DFT results

isolated system of one neutral bromine atom and one neutral niobium atom, lowest state found, impact parameter b = 0, vs. E_cm
functional: scalar-relativistic Hartree-Fock
remark: not checked against measurements
r_min(E = 1000 eV): 0.631 Å
r_min(E = 3000 eV): 0.4534 Å

isolated system of one neutral manganese atom and one neutral krypton atom, lowest state found, impact parameter b = 0, vs. E_cm
functional: scalar-relativistic Hartree-Fock
remark: not checked against measurements
r_min(E = 1 eV): 2.647 Å
r_min(E = 3 eV): 2.144 Å
r_min(E = 10 eV): 1.723 Å
r_min(E = 30 eV): 1.386 Å
r_min(E = 100 eV): 1.058 Å
r_min(E = 300 eV): 0.809 Å

an isolated pair of neutral Cr and Sn atoms, lowest electronic state found, head-on collision, by centre-of-mass energy
functional: scalar-relativistic r2SCAN
remark: not checked against measurements
r_min(E = 1000 eV): 0.610 Å
r_min(E = 3000 eV): 0.430 Å

an isolated pair of neutral He and Cl atoms, lowest electronic state found, head-on collision, by centre-of-mass energy
functional: scalar-relativistic MP2
remark: not checked against measurements
r_min(E = 1 eV): 1.732 Å
r_min(E = 3 eV): 1.416 Å
r_min(E = 10 eV): 1.056 Å
r_min(E = 30 eV): 0.760 Å
r_min(E = 100 eV): 0.531 Å
r_min(E = 300 eV): 0.3495 Å